Computed values

[DFT (r2SCAN)] Ti₂WNi [P4/mmm, No. 123]: formation energy = -0.2 eV per atom
[DFT (r2SCAN)] ordered Ga₀.₂₅Al₀.₇₅P₀.₅As₀.₅ [Amm2, No. 38], at 2 GPa: lowest optical phonon at the zone centre (negative if imaginary) = 78.82 cm⁻¹, mean lattice thermal conductivity at 300 K = 45.90 W/(m K), mean lattice thermal conductivity at 300 K with a single isotope of each element = 46.75 W/(m K)
[DFT-PBEsol] o-hafnium oxide [Pca2₁, No. 29], -1% uniaxial strain along [010]: lowest optical phonon at the zone centre (negative if imaginary) = 124.8 cm⁻¹, mean lattice thermal conductivity at 300 K = 12.13 W/(m K), mean lattice thermal conductivity at 300 K with a single isotope of each element = 12.17 W/(m K) [expt.: unstrained HfO2 (monoclinic, P21/c): thermal conductivity 1.14 W/(m K)]
[DFT-PBEsol] ScAg2InO4 [P-3m1]: shear modulus (Hill average) = 35.78 GPa, Young's modulus (Hill average) = 98.36 GPa, elastic constant C11 = 190.2 GPa, elastic constant C12 = 71.53 GPa, elastic constant C13 = 91.01 GPa
[AM05] Al2AsSb [P3m1]: hole mass (harmonic mean over directions) = 0.226 m_e
[hybrid DFT (HSE06)] Rh₅Ge₃ [Cmmm, No. 65]: density of states within about 0.2 eV of the Fermi level = 0.304 states/eV per atom
[WC] Ta₂TiCo₉ [P3̄m1, No. 164], +3% biaxial strain in the (0001) plane, other dimensions held: density of states within about 0.4 eV of the Fermi level = 1.331 states/eV per atom
[hybrid DFT (HSE06)] Pt2Mo-type MoNi2 [Immm], -4.5% biaxial strain in the (001) plane: lowest optical phonon at the zone centre (negative if imaginary) = 184.3 cm⁻¹
[DFT-PBEsol] LiTlGeF6 [P312]: elastic constant C13 = 20.47 GPa, elastic constant C33 = 48.32 GPa, elastic constant C44 = 12.82 GPa, Poisson's ratio (Hill average) = 0.320, longitudinal speed of sound in a polycrystal = 3.155 km/s, transverse speed of sound in a polycrystal = 1.625 km/s
[AM05] Rb₂MnF₄ (rubidium tetrafluoromanganate(II)) [I4/mmm, No. 139] (remark: not the ground state): net magnetic moment = 0.7 μB per atom
[rVV10] MnSe₂ (manganese diselenide) [P6₃/mmc, No. 194], on the lattice of VSe2: density of states within about 0.2 eV of the Fermi level = 0.814 states/eV per atom, spin polarisation near the Fermi level = -44.20 %, largest spin moment on one atom = 2.534 μB [expt.: unstrained MnSe2 (cubic, Pa-3): ordered moment 5 μB (for Mn, 4.2 K)]
[DFT (LDA)] YClBr2 [C2/m], +1.5% biaxial strain in the (001) plane: volume = 32 Å³ per atom
[DFT-PBEsol] SnHfO₃ [R3m, No. 160], -3% biaxial strain in the (0001) plane (remark: without LO-TO splitting): highest zone-center phonon frequency = 655 cm⁻¹
[DFT (r2SCAN)] VSiGe [P3₂12, No. 153]: density of states within about 0.4 eV of the Fermi level = 0.463 states/eV per atom, highest zone-centre vibration of the computed cell = 361.7 cm⁻¹, energy of mixing from VGe2 and VSi2 in the P6222 structure = 36.18 meV/atom
[r2SCAN+rVV10] HgGaBr [P3m1]: shear modulus (Hill average) = 6.78 GPa, Young's modulus (Hill average) = 18.31 GPa, elastic constant C11 = 33.64 GPa, elastic constant C12 = 16.92 GPa, elastic constant C13 = 17.22 GPa, elastic constant C33 = 20.61 GPa
[DFT-PBEsol] Sc2InN3 [Pmmm]: formation energy = -1.3 eV per atom
[DFT (r2SCAN)] ordered Ba₀.₂₅Ca₀.₇₅O [Pm3̄m, No. 221]: density = 4.136 g/cm³, mean distance to the nearest neighbour = 2.527 Å, lattice constant a = 5.054 Å, mean distance from Ba to its 6 nearest neighbours = 2.527 Å, mean distance from Ca to its 6 nearest neighbours = 2.527 Å
[AM05] SrGaAs [P3m1, No. 156], on the lattice of SrGaSb: computed smallest direct gap = 0.751 eV
[DFT-PBEsol] ordered Ga₀.₇₅Al₀.₂₅P₀.₇₅Sb₀.₂₅ [R3m, No. 160]: shear modulus (Hill average) = 40.88 GPa, Young's modulus (Hill average) = 103.1 GPa, elastic constant C11 = 129.2 GPa, elastic constant C12 = 43.95 GPa, elastic constant C13 = 36.86 GPa, elastic constant C33 = 152.2 GPa
[AM05] RuCu₂Al₃ [P4/mmm, No. 123]: volume = 13 Å³ per atom
[DFT-PBEsol] TiMoHfC₃ [P3m1, No. 156]: formation energy = -0.1 eV per atom
[DFT-PBEsol] YNi₂Cu₄ [I4/mmm, No. 139] (remark: doubtful): resistivity from phonons at 300 K (in the basal plane) = 10.30 μΩ cm
[DFT (r2SCAN)] Cu₂CoSiSe₄ [Fmm2, No. 42] (remark: doubtful: it includes the strain energy of another functional's geometry): formation energy = -0.4 eV per atom
[DFT-PBEsol] Na₃InI₃Cl₃ [P1, No. 1]: static dielectric constant = 9
[WC] TiMo₂CN₂ [P3m1, No. 156]: net magnetic moment = 0.0 μB per atom
[PET-OMAD-S (machine-learned potential)] 3R-silver aluminate, at 12 GPa: elastic constant C44 = 9.97 GPa, Poisson's ratio (Hill average) = 0.374
[LAK] CdSnTeO₆ [P312, No. 149]: computed band gap = 2.3 eV
[r2SCAN+rVV10] Ta₄CuNi₂ [Cmmm, No. 65]: volume = 15 Å³ per atom
[r2SCAN-L] Zr₂GaSb₃ [P4̄m2, No. 115], +1.2% shear strain between [100] and [001]: density of states within about 0.2 eV of the Fermi level = 0.364 states/eV per atom, energy relative to the unstrained cell = 0.537 meV/atom, shear stress = 0.632 GPa
[DFT-PBEsol] Rb5HBr3F [Cm]: static dielectric constant = 7
[PBE0+SOC] AgBiSeF₂ [Cmcm, No. 63]: volume = 22 Å³ per atom
[DFT-PBEsol] CeFeGe₃ [I4mm, No. 107], -2% uniaxial strain along [001]: lowest optical phonon at the zone centre (negative if imaginary) = 110.5 cm⁻¹